When the Si$_{\mathrm{B}}$–Si$_{\mathrm{B}}$ complex in h-boron nitride (P6$_3$/mmc) (at the measured lattice, charge +1, spin 1/2, about C1 symmetry, nucleus: B with 3 N at 1.43 to 1.46 Å, 2.63 Å from the atom with the most spin) is calculated with r²SCAN on HSE06 geometries (remark: in a test radical the isotropic part was over 25% off the all-electron value), the isotropic ¹¹B hyperfine coupling a is -1.45 MHz and the axial ¹¹B hyperfine coupling b (A∥ = a + 2b) is 0.57 MHz.